Computed values

gas-phase dissociative electron attachment e⁻ + RhCp(CO)(py) → Rh(CO)(py)⁻ (rearranged) + Cp, py: pyridine by ωB97M-V//ωB97X-D3(BJ) (remark: not checked against measurements; far from the other functionals) → thermochemical reaction threshold ΔE(0 K) 1.98 eV
gas-phase dissociative ionization e⁻ + Si(vinyl)3 → Si(vinyl)2 + C2H3⁺ + 2 e⁻ by PBE0-D3(BJ)//ωB97X-D3(BJ) (remark: not checked against measurements) → thermochemical reaction threshold ΔE(0 K) 11.83 eV
gas-phase dissociative ionization e⁻ + Rh(EtCp)(C2H4) → Rh(EtCp) + C2H4⁺ + 2 e⁻ by B2GP-PLYP-D3(BJ)//ωB97X-D3(BJ) (remark: not checked against measurements) → thermochemical reaction threshold ΔE(0 K) 12.55 eV
gas-phase dissociative ionization e⁻ + GeH2(py) → GeH2 + pyridine⁺ + 2 e⁻, py: pyridine by B2GP-PLYP-D3(BJ)//ωB97X-D3(BJ) (remark: not checked against measurements) → thermochemical reaction threshold ΔE(0 K) 10.25 eV
dissociative electron ionisation of an isolated AlCl2(OH2) molecule giving neutral AlCl(OH2), Cl⁺ and 2 outgoing electrons by PBE0-D3(BJ)//ωB97X-D3(BJ) (remark: not checked against measurements) → thermochemical reaction threshold ΔE(0 K) 16.57 eV
dissociative electron ionisation of an isolated ZrCl2Br2 molecule giving neutral ZrCl2Br, Br⁺ and 2 outgoing electrons by r2SCAN-D4//ωB97X-D3(BJ) (remark: not checked against measurements) → thermochemical reaction threshold ΔE(0 K) 16.10 eV
gas-phase ion-pair dissociation e⁻ + ScH2(OH) → ScH(OH)⁺ + H⁻ + e⁻ by CCSD(T)//ωB97X-D3(BJ) (remark: not checked against measurements) → thermochemical reaction threshold ΔE(0 K) 8.76 eV
gas-phase ion-pair formation e⁻ + Me2O → OCH3⁺ (rearranged) + CH3⁻ + e⁻, parent molecule: dimethyl ether by PBE0-D3(BJ)//ωB97X-D3(BJ) (remark: not checked against measurements) → thermochemical reaction threshold ΔE(0 K) 10.79 eV
gas-phase ion-pair formation e⁻ + Te(OH)(OMe) → Te(OH)⁻ + OCH3⁺ (rearranged) + e⁻ by B2GP-PLYP-D3(BJ)//ωB97X-D3(BJ) (remark: not checked against measurements) → thermochemical reaction threshold ΔE(0 K) 7.79 eV
the gas-phase dissociative ionization e⁻ + RhI(CO)2 → Rh(CO)2 + I⁺ + 2 e⁻ by ωB97M-V//ωB97X-D3(BJ) (remark: not checked against measurements; includes a large, rough spin-orbit shift) → thermochemical reaction threshold ΔE(0 K) 12.86 eV
dissociative ionization of gaseous MgO by electron impact to form Mg⁺ + O + 2 e⁻ by PBE0-D3(BJ)//ωB97X-D3(BJ) (remark: not checked against measurements) → thermochemical reaction threshold ΔE(0 K) 9.86 eV
the gas-phase dissociative electron attachment e⁻ + Si(nPr)Cl2 → Si(nPr)Cl + Cl⁻ by PBE0-D3(BJ)//ωB97X-D3(BJ) (remark: not checked against measurements) → thermochemical reaction threshold ΔE(0 K) 0.05 eV